First-principles data

Formula  Case  Functional  Remark  Result
gaseous WF2Cl3  name: trichlorodifluorotungsten  binary-encounter-Bethe (BEB) theory on Hartree-Fock orbitals with an ωB97M-V threshold  not checked against measurements; Hartree-Fock's electronic state may differ from DFT's  total electron-impact ionization cross section Q_ion(70 eV) 13.8 Å²; total electron-impact ionization cross section Q_ion(100 eV) 13.8 Å²; total electron-impact ionization cross section Q_ion(200 eV) 11.4 Å²; total electron-impact ionization cross section Q_ion(500 eV) 6.91 Å²; total electron-impact ionization cross section Q_ion(1000 eV) 4.25 Å²
one Ir atom on free-standing pristine monolayer 1H-MoS2, at 2% biaxial tension  -  rev-vdW-DF2 on r2SCAN+rVV10 geometries  not checked against measurements  permeation barrier across the sheet, referenced to the landing site 2.02 eV
reaction MoO2(acac)2(g) + 4/3 AlH3(N(CH3)3)(g) → Mo(s) + 4/3 AlH2(acac)(g) + 4/3 N(CH3)3(g) + 10/3 CO(g) + 3 H2(g)  acac: acetylacetonate  CCSD(T) with measured sublimation enthalpies  -  ΔH_rxn(298 K) 1.87 eV
vacancy-compensated Y-doped Pca2₁ Hf0.5Zr0.5O2, Y on 6.25% of cation sites and vacancies on 1.56% of O sites  (111) film, -1% biaxial strain, Hf15Zr15Y2O63 SQS cell, homogeneous polarization switching via the tetragonal phase  LDA  the same calculation in r2SCAN+rVV10 missed its lab check; probably an upper bound; real films switch at far lower fields  E_c,int from the path's maximum slope, forward direction 8.5 MV/cm; ideal coercive field from the steepest point of the switching energy profile, backward 8.3 MV/cm